Simulation summary

dehydrated a-SiO2 surface carrying free OH groups (1.4 per nm²) alongside strained, exposed Si atoms, C atom (bonded to 3 H and Si; one of 3 alike) of intact adsorbed SiHMe3, adsorbate coverage of 0.69 per nm²
functional: r²SCAN ΔSCF on r²SCAN+rVV10 geometries
remark: its lab check passed, but had no case like this; one small patch, and a learned potential made the glass; the surface is metastable, as it has a lower form; at best metastable, as a reacted form is lower
core-level C 1s binding energy (from the vacuum level of the adsorbate-free surface, calibrated to one measured line): 290.48 eV